| compound | space group | case | theory | remark | calculated band gap [eV] |
|---|---|---|---|---|---|
| Na2MgSiTe4 | I-42m | using the Na2MgSiSe4 cell parameters | LDA (VWN) | - | 0.4 |
| PbZnSe2 | Pmn21 | using the HgZnSe2 cell parameters | DFT (PBEsol) | doubtful: a control may not isolate what it is meant to, or may not be quite as described | 0.5 |
| YVS4 | P-1 | P = 1 GPa | DD-RSH-CAM | - | 2.8 |
| Zn2Cd2SSeTe2 | Fmm2 | - | r2SCAN meta-GGA | - | 1.0 |
| BaCaF4 | Cmc21 | - | DD-PBE0+SOC | - | 11.5 |
| MgCdSe2 | Cm | - | revM11 | - | 6.9 |
| Mg6TiO8 | Fm-3m | - | LDA+U | - | 4.2 |
| HfNb2CN2 | I4mm | - | r2SCAN+D3(BJ)+SOC | - | 0.0 |